Computed values

tetragonal InBSb₂ (P4̄m2), +2% uniaxial strain along [100] by DFT (PBEsol) => calculated electronic band gap 0.00 eV
trigonal MoSi₃C₄ (P3m1) by r2SCAN+SOC (remark: doubtful: it includes the strain energy of another functional's geometry) => formation energy from the elements -0.06 eV atom⁻¹
HfZrGe2 (Pm) by DFT (PBEsol) => cell volume per atom 18.0 Å³/atom
monoclinic CdCaC₄N₄S₄ (C2) by HSE06 hybrid DFT => wavenumber of the lowest-lying optical phonon at the Brillouin zone centre (negative if imaginary) 42.34 cm⁻¹
hexagonal WSTe (P6̄m2) by rVV10 => cell volume per atom 22.2 Å³/atom
TaTi2C2N (P3m1) by MACE-MPA-0 (machine-learned potential) => C44 192.4 GPa, Hill-averaged Poisson ratio 0.236, longitudinal sound velocity vl (polycrystalline) 7.934 km/s, polycrystalline transverse sound velocity 4.666 km/s, elastic Debye temperature θD 706.7 K
HfZrPt2S6Se2 (Cm) by revTPSS (remark: doubtful: it includes the strain energy of another functional's geometry) => formation energy from the elements -0.94 eV atom⁻¹
tetragonal AgPd₂W (P4/mmm) by r2SCAN meta-GGA => calculated electronic band gap 0.00 eV
hexagonal Hf₃N (P6₃22) by HSEsol => N(E) within ~0.2 eV of EF 0.184 states/eV per atom, G_Hill 92.88 GPa, VRH-averaged elastic modulus E 236.1 GPa, C11 290.6 GPa, C12 122.1 GPa, C13 96.78 GPa
orthorhombic Zr₂NbC (Cmcm), +3% biaxial strain in the (010) plane by HSEsol => cell volume per atom 16.8 Å³/atom
Sc3ZrCu2 (P4/mmm), +2.4% biaxial strain in the (001) plane by PET-OMat-S (machine-learned potential) => wavenumber of the lowest-lying optical phonon at the Brillouin zone centre (negative if imaginary) 89.51 cm⁻¹
monoclinic Au₅Ta (C2/m) by rev-vdW-DF2 => N(E) within ~0.2 eV of EF 0.453 states/eV per atom